ordered Sc0.8Ga0.2N [I4/mmm, no. 139] by PBE → frequency of the lowest Γ-point optical mode (negative values denote imaginary frequencies) -68.63 1/cm
orthorhombic barium metatitanate by r2SCAN → calculated direct gap E_g,dir 2.923 eV [measured: BaTiO3 (tetragonal, P4mm): smallest direct gap = 3.05 eV (single crystal, 298 K, from k^2 extrapolation, optical absorption edge)]
InGaSe2 [I222] by PBEsol → longest Ga bond length in the first coordination shell 3.375 Å
ZrTaCu2 [P4mm] by EAM (force field) → V/N 15.4 Å³ per atom